Simulation summary

* intermetallic IrCo7 (Fm-3m), fixed IrRh7 cell: LDA (VWN) magnetic moment per atom 1.6 μ_B/atom
* HfS (I41md): DFT-LDA lowest zone-center optical phonon frequency (negative if imaginary) 130.1 1/cm